Calculated properties

DFT (PBEsol) predicts that rhombohedral Hf2CN (space group R-3m) (-1% biaxial strain in the (0001) plane) has a density of states within about 0.2 eV of the Fermi level of 0.220 states/eV per atom, a mean Fermi velocity of 9.100 10⁵ m/s and a mean in-plane stress, positive in tension of -5.868 GPa.